aminated monoclinic HfO2(001), with 3.8 bridging NH2 and 3.8 bridging OH per nm², then modified (NH2 replaced by Cl: 0.9 per nm²), recoil ejection of HfCl from the surface, single trajectory, 17.14 eV kick to the whole HfCl group along the outward normal (5 Hf-O surface bonds, Hf 2.54 Å below the topmost atom), 1.06 nm² cell at 0 K, fragment taken as the kicked atoms with the ligands they carried, less any lost on the way by r²SCAN molecular dynamics (remark: may be off, as the trajectory didn't conserve energy well) -> rise of the departing fragment (at 281.8 fs) 6.51 Å, rise of the departing fragment (at 314.8 fs) 7.02 Å, rise of the departing fragment (at 347.8 fs) 7.51 Å
F/Al(111) at a coverage of 10.9 atoms/nm², recoil ejection of AlF from the surface, single trajectory, 8.323 eV kick to the whole AlF group along the outward normal (4 Al-F surface bonds, Al 1.55 Å below the topmost atom), 0.83 nm² cell at 0 K, fragment taken as the kicked atoms with the ligands they carried, less any lost on the way by r²SCAN molecular dynamics -> rise of the departing fragment (at 9.01 fs) 0.51 Å, rise of the departing fragment (at 21.26 fs) 1.06 Å, rise of the departing fragment (at 36.84 fs) 1.53 Å, rise of the departing fragment (at 59.1 fs) 2.02 Å, rise of the departing fragment (at 86.66 fs) 2.52 Å, rise of the departing fragment (at 119.35 fs) 3.04 Å
initially clean amorphous InGaZnO₄ in which O is replaced by 2 Br, 3.4 per square nanometre, recoil ejection of InBr from the surface, 8.879 eV kick of the InBr group as a whole away from the surface along its normal, attached through 3 In-O and 2 In-Br bonds, In 1.86 Å below the topmost atom, 1.16 nm² cell at 0 K, one trajectory, fragment = kicked atoms with any co-departing ligands, minus dropped ones by r²SCAN molecular dynamics (remark: a learned potential made the glass) -> rise of the departing fragment (at 197.04 fs) 3.51 Å, rise of the departing fragment (at 248.04 fs) 4.01 Å, rise of the departing fragment (at 305.03 fs) 4.51 Å, rise of the departing fragment (at 377.03 fs) 5.02 Å, rise of the departing fragment (at 440.03 fs) 5.51 Å
H-terminated Si(100)-(2×1) (initially one H per dimer atom) with 5.1 H atoms per nm² replaced by I, recoil ejection of SiI from the surface, kick along the outward normal to the group SiI as a whole, which has 3 Si-Si bonds to the surface and whose Si lies 2.35 Å below the highest atom, 1.18 nm² cell at 0 K, one trajectory after a recoil of 28.13 eV, the departing fragment being the kicked atoms with any ligands that hung on them, less any that have broken away by r²SCAN molecular dynamics -> rise of the departing fragment (at 66.31 fs) 3.54 Å, rise of the departing fragment (at 76.52 fs) 4.04 Å, rise of the departing fragment (at 127.59 fs) 4.52 Å, rise of the departing fragment (at 142.76 fs) 5.03 Å